{"formula": "Al3AgLi2O6", "sg": "C2/m", "case": "(001) in-plane biaxial strain of -1.6%", "xc": "MACE-MPA-0 (machine-learned potential)", "E_strained − E_unstrained [meV/atom]": 3.939, "average in-plane stress (tensile positive) [GPa]": -4.292}
{"formula": "CoCu", "sg": "R-3m", "case": "+1.5% uniaxial strain along [11-20]", "xc": "MEAM (force field)", "E_strained − E_unstrained [meV/atom]": 1.538, "applied uniaxial stress (σ > 0 for tension) [GPa]": 2.776}
{"formula": "SnHfO4", "sg": "P-3m1", "case": "+2% biaxial strain parallel to (0001), zero out-of-plane strain", "xc": "LDA", "E_strained − E_unstrained [meV/atom]": 13.91, "average in-plane stress (tensile positive) [GPa]": 8.302}
{"formula": "NbFeBa2O6", "sg": "P4/mmm", "case": "(001) in-plane biaxial strain of -0.75%", "xc": "MACE-MPA-0 (machine-learned potential)", "E_strained − E_unstrained [meV/atom]": 1.277, "average in-plane stress (tensile positive) [GPa]": -1.981}
{"formula": "Ba2BiTaO6", "sg": "R-3", "case": "-1% biaxial strain in the (0001) plane", "xc": "revTPSS", "E_strained − E_unstrained [meV/atom]": 2.379, "average in-plane stress (tensile positive) [GPa]": -2.234}
{"formula": "Ga2InAs3", "sg": "Cm", "case": "shear strain of +1.5% between the [100] and [010] directions", "xc": "PET-OMAD-S (machine-learned potential)", "E_strained − E_unstrained [meV/atom]": 0.477, "shearing stress [GPa]": 0.410}
{"formula": "zinc-blende CdS", "sg": "F-43m", "case": "under uniaxial strain of +2% in the [111] direction", "xc": "Stillinger-Weber (force field)", "E_strained − E_unstrained [meV/atom]": 3.403, "applied uniaxial stress (σ > 0 for tension) [GPa]": 2.192}
{"formula": "Bi3Sb", "sg": "R3m", "case": "+1.5% biaxial strain parallel to (0001), zero out-of-plane strain", "xc": "PET-OMAD-S (machine-learned potential)", "E_strained − E_unstrained [meV/atom]": 4.464, "average in-plane stress (tensile positive) [GPa]": 1.373}
{"formula": "Ni3PtSi4", "sg": "Cmc21", "case": "uniaxial strain ∥ [010]: +1.6%, transverse dimensions constant", "xc": "GFN1-xTB (tight binding)", "remark": "doubtful: it relaxed to a cell whose proportions differ from the given one's by over 8%", "E_strained − E_unstrained [meV/atom]": 1.808, "applied uniaxial stress (σ > 0 for tension) [GPa]": 2.005}
{"formula": "AgRb2Sb", "sg": "Cmcm", "case": "+1.6% biaxial strain parallel to (100), zero out-of-plane strain", "xc": "PET-OMat-S (machine-learned potential)", "E_strained − E_unstrained [meV/atom]": 2.335, "average in-plane stress (tensile positive) [GPa]": 0.577}
{"formula": "willemite-II Si3N4", "case": "shear strain of +3.38% between the [001] and [110] directions", "xc": "GFN1-xTB (tight binding)", "E_strained − E_unstrained [meV/atom]": 4.848, "shearing stress [GPa]": 4.417}
{"formula": "Pb2ZrSnO6", "sg": "Pmm2", "case": "+0.75% uniaxial strain along [100]", "xc": "SevenNet-0 (machine-learned potential)", "E_strained − E_unstrained [meV/atom]": 0.488, "applied uniaxial stress (σ > 0 for tension) [GPa]": 1.408}
{"formula": "3C-SiC", "sg": "F-43m", "case": "+4.5% biaxial strain in the (001) plane, other dimensions held", "xc": "GGA-PBEsol", "E_strained − E_unstrained [meV/atom]": 62.72, "average in-plane stress (tensile positive) [GPa]": 19.80}
{"formula": "TiY3O6", "sg": "P-62m", "case": "+2.25% biaxial strain parallel to (0001), zero out-of-plane strain", "xc": "r²SCAN", "remark": "doubtful", "E_strained − E_unstrained [meV/atom]": 11.13}
{"formula": "TaTiSi2", "sg": "Immm", "case": "+3% biaxial strain parallel to (010), zero out-of-plane strain", "xc": "MACE-MPA-0 (machine-learned potential)", "E_strained − E_unstrained [meV/atom]": 35.02, "average in-plane stress (tensile positive) [GPa]": 11.36}
{"formula": "In2GaAlO6", "sg": "Cm", "case": "-2.4% uniaxial strain along [100]", "xc": "MACE-MPA-0 (machine-learned potential)", "E_strained − E_unstrained [meV/atom]": 2.046, "applied uniaxial stress (σ > 0 for tension) [GPa]": -2.245}